DFT results

[hybrid DFT (HSE06)] LaYMo2N6 (Pm) (remark: doubtful: the cell and its end members may not have kept one structure): energy of mixing ΔE_mix (reference states: YMoN3 and LaMoN3, both in space group P21/m) = 17.46 meV/atom